Calculated properties

LaRuSi (space group P4/nmm), neutral La vacancy, 24-atom cell
functional: DFT-PBE
mean outward shift of the defect site's first shell of neighbours: -0.016 Å
largest shift of a host atom: 0.052 Å

MnCoNi₆ (space group P4/mmm), neutral manganese-on-nickel antisite defect (Mn_Ni) (next to 4 Mn and 8 Ni), cell size N_atoms = 32
functional: DFT-PBEsol
mean outward shift of the defect site's first shell of neighbours: 0.005 Å
largest shift of a host atom: 0.021 Å

ordered GeS₀.₅Te₀.₅ (space group Cm), neutral germanium vacancy (V_Ge) (site 1 of 2), cell size N_atoms = 36
functional: DFT (LDA)
mean outward shift of the defect site's first shell of neighbours: 0.098 Å
largest shift of a host atom: 0.351 Å

CoPd (space group R3̄m), neutral palladium vacancy (V_Pd), cell size N_atoms = 32
functional: DFT-PBEsol
mean outward shift of the defect site's first shell of neighbours: -0.059 Å
largest shift of a host atom: 0.068 Å

GeSi₅C₅Sn (space group Cm), neutral carbon vacancy (V_C) (site 3 of 3), cell size N_atoms = 36
functional: DFT-PBEsol
mean outward shift of the defect site's first shell of neighbours: 0.057 Å
largest shift of a host atom: 0.399 Å

ordered Ga₀.₅Al₁.₅O₃ (space group R3), neutral aluminum vacancy (V_Al) (site 3 of 3), cell size N_atoms = 40
functional: DFT-PBEsol
mean outward shift of the defect site's first shell of neighbours: 0.166 Å
largest shift of a host atom: 0.310 Å

TaWC (space group P3m1), neutral Ta vacancy, 27-atom cell
functional: DFT-PBE
mean outward shift of the defect site's first shell of neighbours: 0.014 Å
largest shift of a host atom: 0.069 Å

LaAu₂ (space group Imma), neutral lanthanum vacancy (V_La), cell size N_atoms = 24
functional: DFT-PBE
mean outward shift of the defect site's first shell of neighbours: 0.008 Å
largest shift of a host atom: 0.209 Å

Ag₁₁CuSn₄ (space group Fmm2), neutral tin vacancy (V_Sn) (site 1 of 2), cell size N_atoms = 32
functional: DFT-r2SCAN
mean outward shift of the defect site's first shell of neighbours: -0.054 Å
largest shift of a host atom: 0.112 Å

ordered Mg₀.₅Zn₀.₅WO₄ (space group P2), neutral magnesium-on-tungsten antisite defect (Mg_W) (site 1 of 2), cell size N_atoms = 24
functional: DFT-PBEsol
mean outward shift of the defect site's first shell of neighbours: 0.121 Å
largest shift of a host atom: 0.180 Å

Mg₂MnB₆ (space group C2/m), neutral magnesium vacancy (V_Mg), cell size N_atoms = 27
functional: DFT-PBEsol
mean outward shift of the defect site's first shell of neighbours: 0.000 Å
largest shift of a host atom: 0.110 Å

MnSb₂Se₄ (space group P1̄), neutral selenium vacancy (V_Se) (site 4 of 4), cell size N_atoms = 28
functional: rVV10
remark: not the ground state
mean outward shift of the defect site's first shell of neighbours: -0.119 Å
largest shift of a host atom: 0.350 Å

Ta₂NbC₃ (space group P3̄m1), neutral tantalum-on-niobium antisite defect (Ta_Nb), cell size N_atoms = 24
functional: DFT-PBEsol
mean outward shift of the defect site's first shell of neighbours: -0.009 Å
largest shift of a host atom: 0.010 Å

gallium nitride, neutral gallium-on-nitrogen antisite defect (Ga_N), 36-atom supercell at +0.75% (0001) epitaxial strain
functional: DFT-PBE
mean outward shift of the defect site's first shell of neighbours: 0.291 Å
largest shift of a host atom: 0.315 Å

ordered Ga₀.₅Al₀.₅P (space group R3m), neutral gallium-on-phosphorus antisite defect (Ga_P) (next to 3 Al and 1 Ga), cell size N_atoms = 28
functional: DFT-PBEsol
mean outward shift of the defect site's first shell of neighbours: 0.102 Å
largest shift of a host atom: 0.122 Å

actinium dihydride (space group Fm3̄m), neutral actinium vacancy (V_Ac), cell size N_atoms = 48
functional: DFT-r2SCAN
mean outward shift of the defect site's first shell of neighbours: 0.323 Å
largest shift of a host atom: 0.323 Å

MgZn5O6 (space group P3m1), neutral Zn vacancy (site 3 of 5), 36-atom cell
functional: DFT-PBE
mean outward shift of the defect site's first shell of neighbours: 0.289 Å
largest shift of a host atom: 0.386 Å

BiSb₃SeTe₅ (space group Cm), neutral antimony vacancy (V_Sb) (site 3 of 3), cell size N_atoms = 30
functional: PBE+D3(BJ)
mean outward shift of the defect site's first shell of neighbours: -0.095 Å
largest shift of a host atom: 0.170 Å

In3AlP2Sb2 (space group R3m), neutral In vacancy (next to 1 P and 3 Sb), 32-atom cell
functional: DFT-PBEsol
mean outward shift of the defect site's first shell of neighbours: -0.521 Å
largest shift of a host atom: 0.581 Å

Li₄Co₃OF₈ (space group Cm), neutral cobalt vacancy (V_Co) (site 1 of 3), cell size N_atoms = 48
functional: DFT-PBEsol
mean outward shift of the defect site's first shell of neighbours: 0.144 Å
largest shift of a host atom: 0.276 Å

ScNbS₂Se₂ (space group P3m1), neutral scandium vacancy (V_Sc), cell size N_atoms = 24
functional: PBE+D3(BJ)
mean outward shift of the defect site's first shell of neighbours: -0.128 Å
largest shift of a host atom: 0.565 Å

A15 Ti₃Ir, neutral titanium-on-iridium antisite defect (Ti_Ir), cell size N_atoms = 32
functional: DFT-r2SCAN
mean outward shift of the defect site's first shell of neighbours: 0.074 Å
largest shift of a host atom: 0.075 Å

ordered Ta₀.₅Nb₀.₅SSe (space group P6̄m2), neutral niobium vacancy (V_Nb), cell size N_atoms = 24
functional: PBE+D3(BJ)
mean outward shift of the defect site's first shell of neighbours: 0.080 Å
largest shift of a host atom: 0.091 Å

TaW3S7Se (space group P3m1), neutral S vacancy (site 5 of 7), 36-atom cell
functional: PBE+D3(BJ)
mean outward shift of the defect site's first shell of neighbours: -0.025 Å
largest shift of a host atom: 0.035 Å

ordered PbS₀.₅Se₀.₅ (space group R3̄m), neutral lead-on-selenium antisite defect (Pb_Se), cell size N_atoms = 28
functional: DFT-PBEsol
mean outward shift of the defect site's first shell of neighbours: 0.035 Å
largest shift of a host atom: 0.090 Å

ordered MoSSe₀.₅Te₀.₅ (space group P3m1), neutral sulfur-on-selenium antisite defect (S_Se), 24-atom supercell at -3% (0001) epitaxial strain
functional: PBE+D3(BJ)
mean outward shift of the defect site's first shell of neighbours: -0.019 Å
largest shift of a host atom: 0.019 Å

WSi2 (space group Immm), neutral W vacancy, under -0.5% of biaxial strain in the (100) plane, 27-atom cell
functional: DFT-PBEsol
mean outward shift of the defect site's first shell of neighbours: -0.032 Å
largest shift of a host atom: 0.045 Å

Sc4AlN5 (space group R-3m), neutral Sc vacancy (site 2 of 2), 40-atom cell
functional: DFT-PBE
mean outward shift of the defect site's first shell of neighbours: 0.117 Å
largest shift of a host atom: 0.120 Å

hafnium ditelluride (space group P3̄m1), neutral tellurium vacancy (V_Te), cell size N_atoms = 27
functional: PBE+D3(BJ)
mean outward shift of the defect site's first shell of neighbours: 0.293 Å
largest shift of a host atom: 0.298 Å

Zr2TaNb5N5 (space group Pmm2), neutral N vacancy (site 4 of 5), 26-atom cell
functional: DFT-r2SCAN
mean outward shift of the defect site's first shell of neighbours: 0.004 Å
largest shift of a host atom: 0.081 Å

alumina (space group R3̄), neutral aluminum vacancy (V_Al) (site 3 of 3), cell size N_atoms = 40
functional: DFT-PBEsol
mean outward shift of the defect site's first shell of neighbours: 0.133 Å
largest shift of a host atom: 0.178 Å

ordered LiCl₀.₅I₀.₅ (space group R3̄m), neutral iodine-on-chlorine antisite defect (I_Cl), cell size N_atoms = 28
functional: DFT-PBE
mean outward shift of the defect site's first shell of neighbours: 0.181 Å
largest shift of a host atom: 0.189 Å